1. Te2ICl (space group C2/m): a calculation of effective masses (r2SCAN on HSE06+D3's structure, without spin-orbit coupling) ⟨mh*⟩ 1.14 m_0, electron effective mass for density of states calculations 0.55 m_0, lightest principal electron mass 0.14 m_0, electron effective mass in the heaviest direction 3.58 m_0, energy separation to the next conduction band at the CBM 0.42 eV, density of states effective mass of holes mdh 2.81 m_0
2. SrZrN2 (space group P4/nmm): r2SCAN, averaged at 300 K ⟨mh*⟩ 0.69 m_0
3. CaZnSn2P4 (space group I-4): r2SCAN, averaged at 300 K ⟨mh*⟩ 1.22 m_0
4. PbBr2 (space group Pnnm): r2SCAN, averaged at 300 K ⟨mh*⟩ 1.03 m_0
5. HfSnO4 (space group Pnc2): a calculation of effective masses (r2SCAN on HSE06's structure, without spin-orbit coupling) ⟨mh*⟩ 2.76 m_0, electron effective mass for density of states calculations 0.46 m_0, lightest principal electron mass 0.36 m_0, electron effective mass in the heaviest direction 0.66 m_0, energy separation to the next conduction band at the CBM 2.40 eV, density of states effective mass of holes mdh 6.29 m_0
6. Cu4SBr2 (space group P21): r2SCAN+D4, averaged at 300 K ⟨mh*⟩ 2.77 m_0
7. GeCl2 (space group C2/c): r2SCAN, averaged at 300 K ⟨mh*⟩ 0.55 m_0
8. ordered Ga0.2Al0.8SbO4 (space group Cmmm): r2SCAN, averaged at 300 K ⟨mh*⟩ 1.62 m_0
9. Hg2WO4 (space group C2/c): r2SCAN+D4, averaged at 300 K ⟨mh*⟩ 0.71 m_0
10. ReAlSi (space group Ibam): r2SCAN+rVV10, averaged at 300 K ⟨mh*⟩ 0.33 m_0
11. Li4Ba3Si2N6 (space group C2/m): r2SCAN, averaged at 300 K ⟨mh*⟩ 1.41 m_0
12. WMo2Te6 (space group R3m): a calculation of effective masses (r2SCAN on HSE06+D3's structure, without spin-orbit coupling) ⟨mh*⟩ 2.15 m_0, electron effective mass for density of states calculations 1.61 m_0, lightest principal electron mass 0.42 m_0, electron effective mass in the heaviest direction 0.55 m_0, energy separation to the next conduction band at the CBM 0.58 eV, density of states effective mass of holes mdh 1.94 m_0
13. Ba2ZrSnO6 (space group P4/mmm): r2SCAN, without spin-orbit coupling, averaged at 300 K ⟨mh*⟩ 1.99 m_0
14. Mn3As2 (space group P21/m): r2SCAN+rVV10, averaged at 300 K ⟨mh*⟩ 0.68 m_0
15. KCaICl2 (space group Cmcm): r2SCAN+rVV10, averaged at 300 K ⟨mh*⟩ 1.02 m_0
16. InBN2 (space group R-3m): r2SCAN, averaged at 300 K ⟨mh*⟩ 0.757 m_0
17. PbSn3Se2S2 (space group Pm): r2SCAN, averaged at 300 K ⟨mh*⟩ 0.40 m_0
18. Sr5Sb2O2 (space group Pbam): r2SCAN+rVV10, averaged at 300 K ⟨mh*⟩ 0.35 m_0
19. beta-B2O3 (space group Cmc21): r2SCAN, averaged at 300 K ⟨mh*⟩ 2.96 m_0
20. chalcopyrite CuGaSe2 (space group I-42d): a calculation of effective masses (r2SCAN on HSE06's structure, without spin-orbit coupling) ⟨mh*⟩ 0.66 m_0, electron effective mass for density of states calculations 0.09 m_0, lightest principal electron mass 0.09 m_0, electron effective mass in the heaviest direction 0.10 m_0, energy separation to the next conduction band at the CBM 1.64 eV, density of states effective mass of holes mdh 0.75 m_0 [measured: hole mass 1.2 m_e]
21. layered Cs3Sb2I9: r2SCAN+rVV10, averaged at 300 K ⟨mh*⟩ 0.83 m_0
22. Rb2SeI2Cl4 (space group I4/m): r2SCAN+rVV10, averaged at 300 K ⟨mh*⟩ 1.53 m_0
23. PtRhSBr5 (space group P-1): r2SCAN+rVV10, averaged at 300 K ⟨mh*⟩ 2.59 m_0
24. In3CrO6 (space group R3): r2SCAN+U, averaged at 300 K ⟨mh*⟩ 9.04 m_0
25. BaZnInP2 (space group R-3m): r2SCAN, averaged at 300 K ⟨mh*⟩ 0.274 m_0
26. BaPbAl4O8 (space group Imm2): a calculation of effective masses (r2SCAN on HSE06's structure, without spin-orbit coupling) ⟨mh*⟩ 5.46 m_0, electron effective mass for density of states calculations 1.79 m_0, lightest principal electron mass 0.82 m_0, electron effective mass in the heaviest direction 1.48 m_0, energy separation to the next conduction band at the CBM 0.95 eV, density of states effective mass of holes mdh 8.84 m_0
27. cristobalite-type BAsO4: r2SCAN, averaged at 300 K ⟨mh*⟩ 3.08 m_0
28. ScSI (space group Pmmn): r2SCAN+D4, averaged at 300 K ⟨mh*⟩ 0.50 m_0
29. CaAc2O3Te (space group C2/m): r2SCAN, averaged at 300 K ⟨mh*⟩ 0.60 m_0
30. ScGaO3 (space group C2/m): r2SCAN, averaged at 300 K ⟨mh*⟩ 3.09 m_0
31. K2RhGaH6 (space group Fm-3m): r2SCAN, averaged at 300 K ⟨mh*⟩ 0.11 m_0
32. RbAg3TeSe (space group C2/m): r2SCAN+rVV10, averaged at 300 K ⟨mh*⟩ 0.44 m_0